Calculated properties

Formula  System  Method  Remark  Result
β-Ga2O3 (C2/m) with Cl on 1.11% of the O sites (6.3×10²⁰ cm⁻³)  periodic array of neutral dopants, site beside 3 Ga (1 of them tetrahedral), at the undoped r2SCAN lattice, no spin-orbit coupling  r2SCAN  not checked against measurements  dopant scattering potential for electrons (rms matrix element times cell volume, between states 0.56 Å⁻¹ apart and 0.92 eV from the band edge) 33 eV Å³
InAs (space group F-43m) doped with Te to 1.1×10²¹ cm⁻³ (6.25% substitution of As)  non-SOC calculation, ordered array of charge-neutral dopants, undoped r2SCAN+rVV10 cell parameters  r2SCAN  not checked against measurements  dopant scattering potential for electrons (rms matrix element times cell volume, between states 1.03 Å⁻¹ apart and 1.19 eV from the band edge) 17 eV Å³
P-site-doped InP (F-43m) with 6.1×10²⁰ Se atoms per cm³ (3.12% of that sublattice)  non-SOC calculation, ordered array of charge-neutral dopants, undoped r2SCAN+rVV10 cell parameters  r2SCAN  not checked against measurements  dopant scattering potential for electrons (rms matrix element times cell volume, between states 0.93 Å⁻¹ apart and 0.90 eV from the band edge) 52 eV Å³
O-site-doped ZnO (P63mc, [Br]/([Br]+[O]) = 6.25%, N_Br = 2.6×10²¹ cm⁻³)  neutral dopants arranged periodically, fixed undoped r2SCAN cell, without spin-orbit interaction  TASK on r²SCAN geometries  not checked against measurements  dopant scattering potential for electrons (rms matrix element times cell volume, between states 0.60 Å⁻¹ apart and 1.05 eV from the band edge) 88 eV Å³
Zn-site-doped ZnO (P63mc, [Mg]/([Mg]+[Zn]) = 2.78%, N_Mg = 1.2×10²¹ cm⁻³)  neutral dopants arranged periodically, fixed undoped r2SCAN cell, without spin-orbit interaction  r2SCAN  not checked against measurements  dopant scattering potential for electrons (rms matrix element times cell volume, between states 0.60 Å⁻¹ apart and 1.05 eV from the band edge) 24 eV Å³
β-Ga2O3 (C2/m) with 4.17% Ce occupancy of the Ga sublattice (N_Ce = 1.6×10²¹ cm⁻³)  periodically repeated neutral dopants, site with 6 O neighbors and point symmetry m, r2SCAN lattice constants of the pristine host, no SOC  r2SCAN  not checked against measurements; dopant states pin the Fermi level, so the carrier count is an estimate  dopant scattering potential for electrons (rms matrix element times cell volume, between states 0.67 Å⁻¹ apart and 1.21 eV from the band edge) 39 eV Å³
heavily antimony-doped 3C-SiC (F-43m, doping concentration 1.8×10²¹ cm⁻³, 3.7% Si-site substitution)  neutral dopants arranged periodically, fixed undoped r2SCAN cell, without spin-orbit interaction  r2SCAN  not checked against measurements  dopant scattering potential for electrons (rms matrix element times cell volume, between states 0.96 Å⁻¹ apart and 0.89 eV from the band edge) 4 eV Å³
4H-SiC (P63mc) doped with 7.6×10²⁰ cm⁻³ Sn (1.56% of the C sublattice)  uncharged dopants in a regular array, each on a hexagonal site next to 4 silicon atoms, r2SCAN lattice as before doping, 3m symmetry at the dopant, SOC ignored  r2SCAN  not checked against measurements; another form is close in energy, and other methods may prefer it  dopant scattering potential for electrons (rms matrix element times cell volume, between states 1.18 Å⁻¹ apart and 0.00 eV from the band edge) 92 eV Å³